{"formula": "SrCd2P2", "sg": "P-3m1", "xc": "PBEsol", "remark": "doubtful", "average high-frequency dielectric constant": 12.51, "directionally averaged long-wavelength refractive index": 3.537}
{"formula": "ThTlInF6", "sg": "P-6, hexagonal", "case": "under biaxial strain of +3% in the (0001) plane", "xc": "N12", "average high-frequency dielectric constant": 3.154, "directionally averaged long-wavelength refractive index": 1.776}
{"formula": "K2AgSbO4", "sg": "I-4, tetragonal", "case": "under biaxial strain of -2% in the (001) plane", "xc": "r2SCAN", "remark": "doubtful", "average high-frequency dielectric constant": 3.305, "directionally averaged long-wavelength refractive index": 1.818}
{"formula": "Rb2TeO2F4", "sg": "C2/m", "xc": "PBEsol", "average high-frequency dielectric constant": 2.440, "directionally averaged long-wavelength refractive index": 1.562}
{"formula": "Mg2Zn2SeS3", "sg": "C2, monoclinic", "xc": "r2SCAN", "average high-frequency dielectric constant": 4.681, "directionally averaged long-wavelength refractive index": 2.164}
{"formula": "Ba2ZnO3", "sg": "Immm, orthorhombic", "xc": "LDA", "average high-frequency dielectric constant": 5.015, "directionally averaged long-wavelength refractive index": 2.239}
{"formula": "Na2AlGaSe4", "sg": "I-4, tetragonal", "xc": "r2SCAN", "average high-frequency dielectric constant": 4.646, "directionally averaged long-wavelength refractive index": 2.155, "birefringence Δn (n_e − n_o)": 0.007}
{"formula": "Zn3Se2Te", "sg": "Imm2", "xc": "PBEsol", "remark": "doubtful", "average high-frequency dielectric constant": 8.088, "directionally averaged long-wavelength refractive index": 2.844}
{"formula": "Ba3SrMg2As4", "sg": "Cm, monoclinic", "xc": "PBEsol", "remark": "doubtful", "average high-frequency dielectric constant": 9.460, "directionally averaged long-wavelength refractive index": 3.076}
{"formula": "LiNaNb2O6", "sg": "Pmm2, orthorhombic", "xc": "SG4", "average high-frequency dielectric constant": 4.891, "directionally averaged long-wavelength refractive index": 2.212}
{"formula": "K4BeBi2", "sg": "R-3m, rhombohedral", "xc": "PBEsol", "remark": "doubtful", "average high-frequency dielectric constant": 5.635, "directionally averaged long-wavelength refractive index": 2.374}
{"formula": "Lu2NbPO8", "sg": "P-42m", "xc": "PBEsol", "average high-frequency dielectric constant": 4.515, "directionally averaged long-wavelength refractive index": 2.125, "birefringence Δn (n_e − n_o)": 0.098}